{"formula": "aqueous [Fe(C₃H₆NO₃)(H₂O)₄]²⁺ ion", "case": "octahedral, sextet, ligand bound by 1 alcohol O and 1 carboxyl O, protonated at amine N; ligand, in any protonation state: L-serinate", "xc": "B3LYP-D4/C-PCM with 12 explicit outer waters", "mean bond length from Fe to the ligand's alcohol O [Å]": 1.884, "mean bond length from Fe to the ligand's carboxyl O [Å]": 2.021, "mean bond length from Fe to water [Å]": 2.093, "number of hydrogen bonds donated to the outer waters": 9, "number of hydrogen bonds accepted from the outer waters": 4}